Simulation summary

- cubic CuSn2(3 1 1) surface (space group Fm-3m), 9.6-Å-thick slab: BEEF-vdW electron work function 4.31 eV
- Lu2S2Te (space group Immm), (010) surface, 7.8 Å film: HSE06 ionization potential (IP) 5.92 eV
- monoclinic TaNbO5 (space group C2), v_O⁰ defect (site 1 of 6), periodic cell with 28 atoms: HSE06 theoretical largest energy gap near the Fermi level 3.041 eV, theoretical occupied-unoccupied gap 1.045 eV
- monoclinic PtGeS2Se (space group C2/m), Ge_Se⁰ defect, 30-site supercell, all Δμ = 0 relative to the elemental phases: PET-OMat-S (machine-learned potential) (remark: doubtful: it includes the strain energy of another functional's geometry) E_form 1.44 eV
- orthorhombic BaY3Ru(0 0 1) surface (space group Pmma), 13.3-Å-thick slab: PET-MAD-S 1.6 (machine-learned potential) surface energy γ 0.55 J/m²
- cubic CaYPt2 (space group Fm-3m): HSEsol DOS within ~0.2 eV of EF 0.379 states/eV per atom, Fermi-surface average of vF 9.315 10⁵ m/s
- cubic Ba2TbSbO6(1 1 0) surface (space group Fm-3m), 8.9-Å-thick slab: PBEsol (remark: doubtful: the run may have ended in a false, metastable or unconverged electronic or spin state) E_vac − E_CBM 3.73 eV
- Zr3TiO (space group Pm-3m), neutral Ti vacancy, 35-atom cell, from the pure elements: SevenNet-l3i5 (machine-learned potential) E_form -0.23 eV
- InGaSTe, neutral Te-on-S antisite in a sheet, 36-atom cell, from the pure elements: r2SCAN+D4 (remark: doubtful: it includes the strain energy of another functional's geometry) E_form 0.54 eV
- rhombohedral In3Ga2As2Sb3(11-20) surface (space group R3m), 4.4-Å-thick slab: HISS (remark: doubtful: it includes the strain energy of another functional's geometry) surface energy γ 0.44 J/m²
- orthorhombic Bi3InS6 (space group Cmc2_1), Se_S defect (site 1 of 4), sublattice concentration 1/24: N12 theoretical largest energy gap near the Fermi level 1.536 eV, theoretical occupied-unoccupied gap 1.536 eV
- triclinic K2Sb2STeSe2 (space group P1): HSE06 density 3.777 g/cm3, avg. NN distance rNN 2.728 Å, lattice parameter a 6.515 Å, b lattice parameter 6.941 Å, c-axis length 7.290 Å, average distance from Se to its 2 nearest neighbors 2.734 Å